Simulation summary

| compound | functional | Ev(ZrO2) - Ev(La2SiO5) [eV] | Ec(ZrO2) - Ec(La2SiO5) [eV] |
|---|---|---|---|
| Fm-3m ZrO2(110) on P21/c La2SiO5(10-1) | r2SCAN+rVV10 with HSE06 band edges | 0.496 | -0.751 |